DFT results

formula  symmetry  case  theory  result
Hg₃HfSe₂Cl₆  P2₁/c  -  r2SCAN+rVV10  1D u_rms(Hg) at 0 K 0.044 Å; 1D u_rms(Hf) at 0 K 0.037 Å; 1D u_rms(Se) at 0 K 0.045 Å; 1D u_rms(Cl) at 0 K 0.065 Å
Cd₃ZnO₄  P-43m  -  DFT (r2SCAN)  1D u_rms(Cd) at 298 K 0.127 Å; 1D u_rms(Zn) at 298 K 0.118 Å; 1D u_rms(O) at 298 K 0.122 Å
CaAu₄Cd₂  I4/mmm  -  PBEsol with spin–orbit coupling  ħω_p,a 5.3 eV; Drude plasma energy ħω_p in the c direction 4.8 eV
Ga₂S₃  I4₁md  -  r2SCAN and r2SCAN+rVV10  maximum Pockels coefficient r_max 1.62 pm/V; largest EO figure of merit n³r 15.8 pm/V; largest electro-optic n³r normalised to the permittivity along the field 2.41 pm/V
Ba3LaYS6  R-3c  at 300 K  r2SCAN+rVV10  frequency at which the normalised accumulated lattice thermal conductivity for 100 nm crystallites reaches 50% 48 cm^-1; frequency at which the normalised accumulated lattice thermal conductivity for 100 nm crystallites reaches 90% 159 cm^-1
Sc₄Ti₃O₁₂  P1  electron carriers  HSE06 with spin–orbit coupling  absolute Seebeck coefficient S(T = 300 K) at doping level N = 1e+18 cm⁻³ -660 μV/K; absolute Seebeck coefficient S(T = 300 K) at doping level N = 1e+19 cm⁻³ -462 μV/K; absolute Seebeck coefficient S(T = 300 K) at doping level N = 1e+20 cm⁻³ -269 μV/K; absolute Seebeck coefficient S(T = 300 K) at doping level N = 1e+21 cm⁻³ -103 μV/K
Mg₂TaMoO₆  R3  -  r2SCAN+U  spontaneous polarization 66.5 μC/cm²; upper limit of the energy barrier to polarisation reversal 60.8 meV atom⁻¹; polar well depth ΔE per atom (upper bound) 26.9 meV atom⁻¹; upper bound on the ideal switching field 47.9 MV/cm; E_nonpolar − E_polar 26.9 meV atom⁻¹
BaMgO₂  Cmcm  evaluated at temperature T = 300 K  DFT (r2SCAN)  frequency at which the normalised accumulated lattice thermal conductivity for 100 nm crystallites reaches 50% 109 cm^-1; frequency at which the normalised accumulated lattice thermal conductivity for 100 nm crystallites reaches 90% 394 cm^-1
CsNa₃P₄O₁₂·4H₂O  Imm2  -  DFT (r2SCAN)  maximum Pockels coefficient r_max 1.58 pm/V; largest EO figure of merit n³r 5.26 pm/V; largest electro-optic n³r normalised to the permittivity along the field 1.25 pm/V
VBe₁₂  I4/mmm  -  DFT (r2SCAN)  rms thermal displacement of V atoms parallel to c at 298 K 0.052 Å; root-mean-square displacement of vanadium perpendicular to the c axis at 298 K 0.056 Å; rms thermal displacement of Be atoms parallel to c at 298 K 0.076 Å; root-mean-square displacement of beryllium perpendicular to the c axis at 298 K 0.072 Å
MnC₁₂N₄H₈Se₂Cl₂  P-1  -  r2SCAN+rVV10 and HSE06  frequency of the most intense IR-active phonon 754 cm^-1; integrated intensity of the strongest infrared absorption band 313 km/mol; total IR intensity 2123 km/mol; maximum polar LO phonon wavenumber 3210 cm^-1
SrLaAgS₃  Pnma  -  r2SCAN+rVV10 and r2SCAN  frequency of the most intense Raman mode 286 cm^-1; percentage of the total Raman spectral area in the strongest line 19; differential Raman cross section per unit volume of the strongest line 190 ×10⁻⁹ per cm per sr; total Raman efficiency S_tot 980 ×10⁻⁹ per cm per sr; average electronic dielectric constant 5.75